ordered RuPSe0.5S0.5 [P21, No. 4] was studied in PET-OMAD-S (machine-learned potential), where its configurational energy relative to the ordered P-1 structure containing 36% unlike pairs equals 4.301 meV/atom.